According to GGA-PBE, ScAl5N6 in P31m has a formation energy of -1.43 eV atom⁻¹. At the PET-OMAD-S (machine-learned potential) level, GePt6Si2 in #174 shows a formation energy of -0.58 eV atom⁻¹. At the GGA-PBE level, BiNaP2Se6 in #4 shows a formation energy of -0.36 eV atom⁻¹. At the GGA-PBE level, GaHg2In3Se8 in #5 (remark: doubtful: it includes the strain energy of another functional's geometry) shows a formation energy of -0.53 eV atom⁻¹. According to GGA-PBE, Ni2Rh3Ru in #12 (remark: doubtful: it includes the strain energy of another functional's geometry) has a formation energy of 0.10 eV atom⁻¹. At the GGA-PBE level, N3NbTa2 in #189 (remark: doubtful: it includes the strain energy of another functional's geometry) shows a formation energy of -1.30 eV atom⁻¹. At the r2SCAN+rVV10 level, a 2D slab of FeS in #129 (layer number N = 1) shows a formation energy of -0.29 eV atom⁻¹. According to r²SCAN, NbO8Ta2Ti in #12 has a formation energy of -2.93 eV atom⁻¹.